crystal	symmetry	system	functional	remark	E_f [eV]
MnFe2Al	F-43m	neutral Fe vacancy (next to 4 Al and 4 Fe), 32-atom cell, from the pure elements	PET-OMat-S (machine-learned potential)	-	1.53
YMnCo4	F-43m	neutral Y vacancy, 24-atom cell, from the pure elements	DFT (r2SCAN)	-	3.00
Ti₂Zr₂HfN₅	#107	neutral Ti-site vacancy (VTi) (site 1 of 2), 50-atom supercell, referenced to the pure elements	DFT (r2SCAN)	doubtful	1.92
CaZnSbH	P3m1	neutral Zn vacancy, 36-atom cell, from the pure elements	DFT (r2SCAN)	-	1.99
ordered Ba₀.₅Sr₀.₅Te	#166	neutral native Ba interstitial (Baᵢ), 28-atom supercell, referenced to the pure elements	hybrid DFT (HSE06)	doubtful: it includes the strain energy of another functional's geometry	2.92
GaY₈Ge₃Te₄	#166	neutral Ge on the Te site (GeTe) (site 2 of 2), 32-atom supercell, referenced to the pure elements	vdW-DF3-opt2	doubtful: it includes the strain energy of another functional's geometry	2.26
PtBa₆S₅	#12	neutral native Ba interstitial (Baᵢ), 36-atom supercell, referenced to the pure elements	SOGGA	doubtful: it includes the strain energy of another functional's geometry	1.96
ScWCr4	F-43m	neutral Sc-on-Cr antisite, 24-atom cell, from the pure elements	r2SCAN-L	doubtful: it includes the strain energy of another functional's geometry	1.78
LiBa3Ru2O9	P-3m1	neutral O vacancy (next to 1 Ru), 30-atom cell, from the pure elements	r2SCAN+rVV10	-	2.98
Ti5GaSb2	I4/mcm	neutral Sb vacancy, 32-atom cell, from the pure elements	DFT-PBEsol	-	4.00
NbZrNO₃	#4	neutral O-site vacancy (VO) (next to 1 Nb and 2 Zr), 24-atom supercell, referenced to the pure elements	DFT-PBEsol	-	5.37
Sr₂TeBr₂	#166	neutral Br on the Te site (BrTe), 35-atom supercell, referenced to the pure elements	vdW-DF3-opt2	doubtful: it includes the strain energy of another functional's geometry	0.39